Simulation summary

BaHfV2O8 (P-3m1) by CHGNet 0.3.0 (machine-learned potential) => atomic volume 17.4 Å³/atom
Pb4SnS3Se2 (I4/mmm, #139), at 4 GPa by PBEsol => atomic volume 24.8 Å³/atom